At the RPBE level, Ag at a Σ = 13 (320)[001] symmetric tilt GB in face-centred cubic Cu (solute concentration at the boundary of 1 atom/0.69 nm²) (remark: only its sign in r2SCAN was checked against measurements) shows a Rice-Wang change in the work of separation per solute atom (negative if embrittling) (solute left where the cleavage finds it) of -0.12 eV.
According to transition-state theory on rev-vdW-DF2//r²SCAN+rVV10, the reaction [C2H3O2]* + Hf(OtBu)4 → OtBu* + [C2H3O2]Hf(OtBu)3* (Hf(OtBu)4 = tetrakis(tert-butoxo)hafnium) at a full inhibitor layer of acetic acid (bound by AcOH + OH* → C2H3O2* + H2O; 6.7 per nm²), less one molecule per cell, on amorphous HfO2 with 6.7 OH/nm² (at a gas pressure of 10 Pa, in a 1.19 nm² simulation cell) (remark: not checked against measurements; crowded by its periodic images; from a constrained structure, not a true saddle; one patch of a glass that a learned potential made; other bonds change too; with estimated vibrations) has a log10 of the rate constant of the reaction from the adsorbed state in s⁻¹ (250 °C) of -7.0.